* Si in place of one Rh atom 0.5 Å below the Si-terminated MnP-type RhSi(011) surface, axes b < a < c, Si relaxes off the site: rev-vdW-DF2 (remark: this method missed its lab check on pure metals; reference state: a whole plane shifted sideways, so it may depend on the slab's size) ΔE_seg (this site minus the equivalent site at 3.3 Å depth) -0.58 eV
* TiSi2 (space group Fddd), Mg on Ti's site at the stacking fault on (001), with a shift of 1/4[110], axes b < a < c: RPBE on r2SCAN geometries (remark: not checked against measurements) E_seg at the site nearest the fault plane, negative for binding -0.152 eV
* SiC (space group F-43m), Al on C's site at the extrinsic stacking fault on (111), charge -1: PBEsol on r2SCAN geometries (remark: not checked against measurements) dopant segregation energy at the site closest to the fault plane, taken from the side of the polar fault with the lower dopant energy, negative values meaning segregation is favored 0.168 eV, dopant segregation energy at the most favorable site near the fault, taken from the side of the polar fault with the lower dopant energy, negative values meaning segregation is favored 0.003 eV
* Ru (space group P6₃/mmc), Sb substituting for Ru at the (101̄2) coherent twin boundary: r²SCAN (remark: not checked against measurements; the reference site may not be converged) E_seg at the tighter in-plane site of the fault, negative for binding -0.285 eV, E_seg at the most stable site near the fault, negative for binding -0.397 eV
* Zr (space group P63/mmc), Ti on Zr's site at the I2 stacking fault on (0001): PBEsol on r2SCAN geometries (remark: not checked against measurements) E_seg at the site nearest the fault plane, negative for binding 0.000 eV, E_seg at the most stable site near the fault, negative for binding -0.025 eV
* Al3Sc (space group Pm-3m), Cu on Al's site at the antiphase boundary on (111), with a shift of 1/2[1-10]: RPBE on rescaled r2SCAN geometries (VASP) (remark: not checked against measurements) E_seg at the site nearest the fault plane, negative for binding 0.258 eV, E_seg at the most stable site near the fault, negative for binding 0.138 eV
* TaSi₂ (space group P6₂22), F replacing Si at a stacking fault with (0001) fault plane, with a shift of 1/6[2-1-10]: r²SCAN (remark: not checked against measurements; a lower structure may be missing) E_seg at the site nearest the fault plane, negative for binding -0.447 eV, change in fault energy per 1% of sites, estimated for a dilute random solid solution -16.2 mJ/m²
* Al in place of one Ir atom 0.6 Å below the Si-terminated IrSi(011) surface, axes b < a < c, Al relaxes off the site: rev-vdW-DF2 (remark: this method missed its lab check on pure metals; reference state: a whole plane shifted sideways, so it may depend on the slab's size) ΔE_seg (this site minus the equivalent site at 3.5 Å depth) 0.02 eV
* NiAl (space group Pm3̄m), Pt_Al at the (110) APB, with a shift of 1/2[1-11], after sliding sideways from the ideal structure: RPBE on r2SCAN geometries (remark: not checked against measurements; the reference site may not be converged) E_seg at the site nearest the fault plane, negative for binding -0.272 eV
* GaN (space group P63mc), S on N's site at the inversion domain boundary of the type IDB* on (10-10), charge +1: PBEsol on r2SCAN geometries (remark: not checked against measurements) E_seg at the site nearest the fault plane, negative for binding 0.023 eV, E_seg at the most stable site near the fault, negative for binding -0.062 eV
* Mo (space group Im-3m), Ca on Mo's site at the coherent twin boundary on (112): RPBE on r2SCAN geometries (remark: not checked against measurements) E_seg at the site nearest the fault plane, negative for binding -0.123 eV, E_seg at the most stable site near the fault, negative for binding -0.165 eV
* C (space group Fd3̄m), Na interstitial at the (111) coherent twin boundary, charge +1: HSE06 on r2SCAN geometries (remark: not checked against measurements) segregation energy at the lowest-energy site in the fault (negative = bound) -3.059 eV